First-principles data

## In2Ga2S3Se [P3m1], neutral Ga-on-In antisite (next to 1 In and 3 Se), under +1.5% of biaxial strain in the (0001) plane, 32-atom cell, from the pure elements
SevenNet-0+D3(BJ) (machine-learned potential) results
defect formation energy: -0.29 eV

## In4AsSb3 [P-4m2], neutral In-on-Sb antisite (site 1 of 2), 32-atom cell, from the pure elements
SevenNet-l3i5 (machine-learned potential) results
defect formation energy: 0.71 eV

## SnGe3Te4 [Cm], neutral Sn vacancy, 32-atom cell, from the pure elements
GGA-PBE results
remark: doubtful: it includes the strain energy of another functional's geometry
defect formation energy: 0.34 eV

## Fe3CoPtNi [P3m1], neutral Co-on-Fe antisite defect (next to 3 Co, 6 Fe, 3 Ni and 2 Pt), 36-atom supercell, referenced to the pure elements
r2SCAN+rVV10 results
remark: doubtful: it includes the strain energy of another functional's geometry
defect formation energy: -0.20 eV

## α-Ti [P6_3/mmc], neutral C interstitial, 36-atom supercell, referenced to the pure elements
MACE-MPA-0 (machine-learned potential) results
defect formation energy: -1.61 eV

## rock-salt AgBr, neutral Cu interstitial, Ag-rich limit, 32-atom supercell
DFT-LDA results
remark: doubtful: it includes the strain energy of another functional's geometry
defect formation energy: 1.48 eV

## SrCaAl2O6 [P4/mmm], neutral O vacancy (site 2 of 2), 30-atom cell, from the pure elements
AM05 results
remark: doubtful: it includes the strain energy of another functional's geometry
defect formation energy: 0.19 eV

## ordered Mg0.2Cd0.4Zn0.4Te [Cm], neutral Zn-site vacancy (site 1 of 2), 30-atom supercell, referenced to the pure elements
r2SCAN+rVV10 results
remark: doubtful
defect formation energy: 2.76 eV

## Sn2Ge5Si5 [Pm], neutral Ge vacancy (site 3 of 5), 24-atom cell, from the pure elements
DFT-LDA results
remark: doubtful
defect formation energy: 2.32 eV

## Mo2S2SeTe [P3m1], neutral Se-on-Mo antisite (next to 3 S and 3 Te), 24-atom cell, from the pure elements
rev-vdW-DF2 results
defect formation energy: 4.27 eV

## MoTe2 [P21/m], neutral Te vacancy (site 1 of 4), 24-atom cell, Mo-rich
PET-OMat-S (machine-learned potential) results
remark: doubtful: it includes the strain energy of another functional's geometry
defect formation energy: 1.95 eV

## ScIrAs [P31m], neutral Ir interstitial, 27-atom cell, from the pure elements
r²SCAN results
remark: doubtful: it includes the strain energy of another functional's geometry
defect formation energy: 3.71 eV

## GaBP2 [R3m], neutral Cu interstitial, under +1% of biaxial strain in the (0001) plane ({111} on the underlying cubic axes), 28-atom cell, from the pure elements
SevenNet-0 (machine-learned potential) results
defect formation energy: 1.46 eV

## ZrO2 [Pnma], neutral He interstitial, O-rich limit, 24-atom supercell
SevenNet-0 (machine-learned potential) results
remark: doubtful
defect formation energy: 0.04 eV

## B2 RuAl [Pm-3m], neutral B interstitial, 32-atom cell, Al-rich
GGA-PBEsol results
defect formation energy: 0.92 eV

## hexagonal La2O2S [P-3m1], neutral S-site vacancy, 30-atom supercell, referenced to the pure elements
PBE+D3 results
defect formation energy: 5.13 eV